According to optB88-vdW//rev-vdW-DF2, the reaction Ru(EtCp)2* → Ru(EtCp)* + (EtCp)* on Al-terminated RuAl(100) precovered with 14.9 Al per nm² (surface cell area 1.61 nm²) (remark: the same calculation in rev-vdW-DF2 missed its lab check on clean surfaces' barriers; the barrier may be too high, as the path starts above the reactants' lowest state; the layer is metastable; the path may rise further; only an estimate, as no saddle converged) has an ETS − EIS, with the adsorbed reactant as initial state of 2.77 eV and an ETS relative to the gas-phase reactant of 1.65 eV. At the optB88-vdW//rev-vdW-DF2 level, the reaction Rh(CH2CHCHCH2)(Cp)* → Rh(CH2CHCHCH2)* + (Cp)* on Rh(211) precovered with 11.2 H per nm² (1.78 nm² cell) (remark: the same calculation in rev-vdW-DF2 missed its lab check on clean surfaces' barriers) shows an ETS − EIS, with the adsorbed reactant as initial state of 0.29 eV and an ETS relative to the gas-phase reactant of -2.38 eV. At the optB88-vdW//rev-vdW-DF2 level, H atom transfer from adsorbed AlH2I to the Al-terminated Ni2Al3(10-11) surface, leaving AlHI* (remark: the same calculation in rev-vdW-DF2 missed its lab check) shows an ETS − EIS, with the adsorbed reactant as initial state of 0.56 eV and an ETS relative to the gas-phase reactant of -1.99 eV. At the optB88-vdW//rev-vdW-DF2 level, the reaction Ti(CH3NCH2)(N(CH3)2)2(Cp)* → Ti(N(CH3)2)2(Cp)* + CH3NCH2* on Si/Ti-terminated C54-TiSi2(131) (axes a < b < c) (remark: the same calculation in rev-vdW-DF2 missed its lab check; a bond is so stretched that an adsorbate may be little more than its pieces; the barrier may be too low, as DFT didn't follow the whole path; an earlier saddle may be higher) shows an ETS − EIS, with the adsorbed reactant as initial state of 0.35 eV. At the optB88-vdW//rev-vdW-DF2 level, the surface reaction BH2OC(CH3)(CHC(CH3)(O))_ads → acac_ads + BH2_ads on Ru(10-15) (acac: acetylacetonate) (remark: the same calculation in rev-vdW-DF2 missed its lab check; a lower, chelated state may have been missed) shows an ETS − EIS, with the adsorbed reactant as initial state of 0.75 eV. At the RPBE//rev-vdW-DF2 level, the reaction Cu(Me-amd)* → Cu* + Me-amd* on Al-terminated θ-CuAl2(001) precovered with 15.7 Al per nm² (1.46 nm² cell, Me-amd: N,N'-dimethylacetamidinate) (remark: the surface itself rearranges; an adsorbed state may be short-lived) shows an ETS − EIS, with the adsorbed reactant as initial state of 0.46 eV. According to optB88-vdW//rev-vdW-DF2, the reaction CH2C* → CH2* + C* on Al-terminated NiAl(100) (remark: the same calculation in rev-vdW-DF2 missed its lab check) has an ETS − EIS, with the adsorbed reactant as initial state of 1.37 eV. At the r2SCAN+rVV10//rev-vdW-DF2 level, the reaction Ir(acac)(CO)2* → Ir(acac)(CO)* + CO* on Ir(100) (acac: acetylacetonate) (remark: the same calculation in rev-vdW-DF2 missed its lab check; the barrier may be too low, as DFT didn't follow the whole path; it probably has a faster way to split) shows an ETS − EIS, with the adsorbed reactant as initial state of 0.09 eV and an ETS relative to the gas-phase reactant of -4.01 eV. According to rev-vdW-DF2, H transfer to the surface (Si3H8* → SiH3SiHSiH3* + H*) on the Si-terminated (112) slab of tetragonal MoSi2 with a preadsorbed Br layer of 6.5 atoms nm⁻² (surface cell area 1.24 nm²) (remark: this method missed its lab check on clean surfaces' barriers; the surface itself rearranges; the layer has a lower arrangement that the search missed; the layer rearranges into a higher form than its reference, and a lower one may exist) has an ETS − EIS, with the adsorbed reactant as initial state of 1.26 eV. At the RPBE//rev-vdW-DF2 level, bond scission RuF5* → RuF4* + F* on Ru/Si-terminated CsCl-structure RuSi(110) bearing 7.2 coadsorbed CH3 per nm² (surface cell area 0.97 nm²) (remark: the surface itself rearranges; the layer rearranges into a higher form than its reference, and a lower one may exist; the saddle has no imaginary mode on a rigid slab; the saddle is mainly another motion than the bond's breaking) shows an ETS − EIS, with the adsorbed reactant as initial state of 0.47 eV. At the r2SCAN+rVV10//rev-vdW-DF2 level, *Pt(CH2CHCH) → *Pt + *CH2CHCH on Pt(111) (remark: the same calculation in rev-vdW-DF2 missed its lab check) shows an ETS − EIS, with the adsorbed reactant as initial state of 0.68 eV. According to optB88-vdW//rev-vdW-DF2, the decomposition of surface-bound SiHCl3 to surface-bound SiHCl2 and Cl on Si-terminated MnP-type RhSi(011) (b < a < c) bearing a Rh precoverage of 20.2 per nm² (surface cell area 1.58 nm²) (remark: the same calculation in rev-vdW-DF2 missed its lab check on clean surfaces' barriers; an adsorbed state may be short-lived; it may split as it lands; the saddle is mainly another motion than the bond's breaking) has an ETS − EIS, with the adsorbed reactant as initial state of 0.15 eV. At the rev-vdW-DF2 level, the reaction NiCp(NO)* → Ni(Cp)* + NO* on Ni/Si-terminated NiSi(111) precovered with 2.6 Si per nm² (surface cell area 1.16 nm²) (remark: this method missed its lab check on clean surfaces' barriers; an adsorbed state may be short-lived) shows an ETS − EIS, with the adsorbed reactant as initial state of 0.24 eV. According to RPBE//rev-vdW-DF2, the reaction MoCp2Cl2* → MoCpCl2* + (Cp)* on Mo(110) precovered with 11.4 H per nm² (surface cell area 1.75 nm²) (remark: an adsorbed state may be short-lived; DFT didn't follow the whole path) has an ETS − EIS, with the adsorbed reactant as initial state of 1.66 eV. At the RPBE//rev-vdW-DF2 level, the reaction Co(cyclo[C(CHCH3)CHCHCHCH])* → Co* + cyclo[C(CHCH3)CHCHCHCH]* on Co/Si-terminated CoSi2(110) (remark: the surface itself rearranges) shows an ETS − EIS, with the adsorbed reactant as initial state of 0.39 eV. At the RPBE//rev-vdW-DF2 level, the reaction Al(iPr-amd)(C2H5)2* → Al(C2H5)2* + iPr-amd* on Al/Cu-terminated η2-CuAl(001) (axes b < c < a) (iPr-amd: N,N'-diisopropylacetamidinate) (remark: the reactant is unbound in this method, so this means little; the top lies below the separated reactants or products) shows an ETS − EIS, with the adsorbed reactant as initial state of -0.24 eV. At the r2SCAN+rVV10//rev-vdW-DF2 level, the reaction Sc(Me-amd)Cp2* → Sc(cyclo[CCHCHCHCH])(Me-amd)(Cp)* + H* on Al/Sc-terminated Al3Sc(111) precovered with 2.0 Me-amd per nm² (2.03 nm² cell, Me-amd: N,N'-dimethylacetamidinate) (remark: the same calculation in rev-vdW-DF2 missed its lab check on clean surfaces' barriers) shows an ETS − EIS, with the adsorbed reactant as initial state of 1.46 eV. At the RPBE//rev-vdW-DF2 level, the splitting of adsorbed SiHCl3 into adsorbed SiHCl2 and one chlorine adatom on Si-terminated TaSi2(10-12) with silicon predeposited at an areal density of 11.8 atoms/nm² (surface cell area 1.53 nm²) (remark: the reactant is unbound in this method, so this means little) shows an ETS − EIS, with the adsorbed reactant as initial state of 0.98 eV. According to r2SCAN+rVV10//rev-vdW-DF2, the reaction AlH3(N(CH3)3)* → AlH2(N(CH3)3)* + H* on Al/Ir-terminated IrAl(110) precovered with 15.6 Ir per nm² (1.02 nm² cell) (remark: the same calculation in rev-vdW-DF2 missed its lab check on clean surfaces' barriers; a bond is so stretched that an adsorbate may be little more than its pieces; an adsorbed state may be short-lived; it may split as it lands) has an ETS − EIS, with the adsorbed reactant as initial state of 0.21 eV. At the rev-vdW-DF2 level, Ni(CH2CHCH2)2(ads) → Ni(CH2CHCH2)(CH2CCH2)(ads) + H(ads) on Ni-terminated δ-Ni2Si(100) (axes b < a < c), Si-precovered at 13.4 nm⁻² (surface cell area 1.05 nm²) (remark: this method missed its lab check on clean surfaces' barriers; the surface itself rearranges; the barrier may be far too high, as the path may not begin at the reactant's lowest pose; DFT didn't follow the whole path) shows an ETS − EIS, with the adsorbed reactant as initial state of 1.62 eV. According to optB88-vdW//rev-vdW-DF2, the reaction HF* → F* + H* on Si-terminated PtSi(011) (axes b < a < c) precovered with 5.7 F per nm² (surface cell area 1.58 nm²) (remark: the same calculation in rev-vdW-DF2 missed its lab check on clean surfaces' barriers; the surface itself rearranges; the layer rearranges into a lower form than its reference; counts from the reactant's rearranged layer; the top may be too high, as its layer is in a higher form than the reactant's) has an ETS − EIS, with the adsorbed reactant as initial state of 1.19 eV. According to optB88-vdW//rev-vdW-DF2, cleavage of Si3H8* into SiH3SiH2SiH2* and H* on CoSi(100) with Co/Si termination and 1.9 preadsorbed Cp per nm² (surface cell area 1.56 nm²) (remark: the same calculation in rev-vdW-DF2 missed its lab check on clean surfaces' barriers; an adsorbate has partly split; an adsorbed state may be short-lived; it may split as it lands) has an ETS − EIS, with the adsorbed reactant as initial state of 0.28 eV. At the rev-vdW-DF2 level, the reaction SiH* → H* + Si* on Si-terminated Mo3Si(110) precovered with 4.4 Cl per nm² (1.35 nm² cell) (remark: this method missed its lab check on clean surfaces' barriers) shows an ETS − EIS, with the adsorbed reactant as initial state of 0.44 eV and a reverse barrier height, Eb,rev, from products at infinite separation on the surface of 0.22 eV.